DFT results

We ran MACE-MPA-0 (machine-learned potential) on lead zinc telluride (PbZnTe2) (R-3m) and found that its volume is 29.2 Å³/atom.